Computed values

With PBEsol, we obtain for Ti2VCN2 (C2) (C2 order) a mean density of states in a window of roughly ±0.4 eV centred on EF of 0.370 states/eV per atom and an E − E(Immm ordering) of -15.85 meV per atom.
Calculations on NiMn (P4/mmm) (+1.5% uniaxial strain along [001]) with PBEsol (remark: doubtful) yield a mean density of states in a window of roughly ±0.4 eV centred on EF of 0.954 states/eV per atom.
Calculations on tetragonal Nb5Ge3 (+2% biaxial strain in the (001) plane) with PBE yield a mean density of states in a window of roughly ±0.4 eV centred on EF of 0.473 states/eV per atom, an energy relative to the unstrained structure of 13.88 meV per atom and a mean in-plane stress (negative in compression) of 6.367 GPa.
With PBEsol, we obtain for Zr2CN (Pnma) a mean density of states in a window of roughly ±0.4 eV centred on EF of 0.341 states/eV per atom and an E − E(Pm ordering) of 9.208 meV per atom.
With GFN1-xTB (tight binding), we obtain for NbZr3Se8 (Pmm2) (on the lattice of NbMo3Se8) (remark: doubtful: it relaxed to a cell whose proportions differ from the given one's by over 8%) a mean density of states in a window of roughly ±0.4 eV centred on EF of 0.841 states/eV per atom.
Calculations on AuCuSn2 (R-3) with PBE yield a mean density of states in a window of roughly ±0.4 eV centred on EF of 0.321 states/eV per atom.
Calculations on TaNbN2 (Fdd2) with LDA yield a mean density of states in a window of roughly ±0.4 eV centred on EF of 0.099 states/eV per atom.
With PBEsol, we obtain for Mo2CrN3 (Cmc21) (+2.4% biaxial strain in the (001) plane, other dimensions held) a mean density of states in a window of roughly ±0.4 eV centred on EF of 0.664 states/eV per atom, an energy relative to the unstrained structure of 24.96 meV per atom and a mean in-plane stress (negative in compression) of 16.95 GPa.
Calculations on AlCu (Fd-3m) with PBE (remark: doubtful) yield a mean density of states in a window of roughly ±0.4 eV centred on EF of 0.344 states/eV per atom.
Calculations on Cu4GeSiO8 (I-4) with PBE yield a mean density of states in a window of roughly ±0.4 eV centred on EF of 0.625 states/eV per atom, a spin polarization near EF of -54.67 % and a maximum spin magnetic moment on a single atom of 0.596 Bohr magnetons.
With r2SCAN, we obtain for L12 Fe3Ga (no spin) a mean density of states in a window of roughly ±0.4 eV centred on EF of 2.260 states/eV per atom and an energy difference E − E(FM start) of 1097 meV per Fe atom.
With PBEsol, we obtain for LiInIr4O8 (F-43m) a mean density of states in a window of roughly ±0.4 eV centred on EF of 0.324 states/eV per atom.
With LDA, we obtain for TiCo6Ge3Si3 (P-6m2) a mean density of states in a window of roughly ±0.4 eV centred on EF of 0.733 states/eV per atom.
Calculations on W5Ge3 (P63/mcm) (+2.25% biaxial strain in the (0001) plane) with r2SCAN yield a mean density of states in a window of roughly ±0.4 eV centred on EF of 0.689 states/eV per atom.
With rSCAN, we obtain for W2F5 (C2/c) a mean density of states in a window of roughly ±0.4 eV centred on EF of 0.675 states/eV per atom.
With PBE, we obtain for MnCuZnAl (P4mm) a mean density of states in a window of roughly ±0.4 eV centred on EF of 0.455 states/eV per atom, a spin polarization near EF of -20.65 % and a maximum spin magnetic moment on a single atom of 2.819 Bohr magnetons.
Calculations on Zr5AsPTe4 (R3m) with PBE+D3(BJ) yield a mean density of states in a window of roughly ±0.4 eV centred on EF of 0.329 states/eV per atom.
Calculations on VW2N3 (R32) (R32 order with 42% unlike pairs) with PBE yield a mean density of states in a window of roughly ±0.4 eV centred on EF of 0.478 states/eV per atom.
With LDA, we obtain for Hf5N5O2 (C2/m) (-0.5% uniaxial strain along [010]) a mean density of states in a window of roughly ±0.4 eV centred on EF of 0.123 states/eV per atom.
Calculations on Mo3ReS8 (Pmm2) with PBE+D3(BJ) yield a mean density of states in a window of roughly ±0.4 eV centred on EF of 0.242 states/eV per atom.
With r²SCAN+SOC, we obtain for Ba2TaSnO6 (P4/mmm) (+3% biaxial strain in the (001) plane) (remark: doubtful) a mean density of states in a window of roughly ±0.4 eV centred on EF of 0.169 states/eV per atom.
Calculations on NbMoO4 (C2/m) (+1.2% biaxial strain in the (010) plane) with LDA yield a mean density of states in a window of roughly ±0.4 eV centred on EF of 0.322 states/eV per atom.
Calculations on Mg4Ir10CoNiB4 (P4/m) (-1.2% biaxial strain in the (001) plane) with PBEsol yield a mean density of states in a window of roughly ±0.4 eV centred on EF of 0.596 states/eV per atom, a spin polarization near EF of -11.46 %, a maximum spin magnetic moment on a single atom of 1.724 Bohr magnetons, an energy relative to the unstrained structure of 5.282 meV per atom and a mean in-plane stress (negative in compression) of -5.701 GPa.
With LDA, we obtain for FeSe (Cmme) (+2.4% biaxial strain in the (001) plane, other dimensions held) a mean density of states in a window of roughly ±0.4 eV centred on EF of 0.608 states/eV per atom, a maximum spin magnetic moment on a single atom of 1.848 Bohr magnetons, an energy relative to the unstrained structure of 7.501 meV per atom and a mean in-plane stress (negative in compression) of 2.552 GPa.